Calculated properties

As measured, Cs2NaYBr6 (Fm-3m) has a density of 3.9 g/cm³ (Ce-doped). elpasolite Cs2NaYBr6 [Fm-3m] was studied in r²SCAN+rVV10, where its mass per unit volume equals 4.04 g/cm³, its energy relative to the most stable decomposition products equals -11 meV/atom and its atomization energy per atom equals 3.70 eV atom⁻¹. Within r²SCAN+U, ZnCoO2 [Pna21] is found to have a mass per unit volume of 5.45 g/cm³ and an energy relative to the most stable decomposition products of 5 meV/atom. Measurements on Bi3Te2S (P-3m1) find a density of 8.13 g/cm³ (sulphotsumoite, calculated from cell, X-ray). Within r²SCAN+rVV10, sulphotsumoite (Bi3Te2S) is found to have a mass per unit volume of 7.83 g/cm³, an energy relative to the most stable decomposition products of 53 meV/atom, an atomization energy per atom of 2.85 eV atom⁻¹ and a Fermi-level density of states of 0.03 per eV per atom. Within r2SCAN, LiCo5 [#12] is found to have a mass per unit volume of 7.66 g/cm³, an energy relative to the most stable decomposition products of 63 meV/atom, an atomization energy per atom of 4.14 eV atom⁻¹ and a Fermi-level density of states of 0.68 per eV per atom.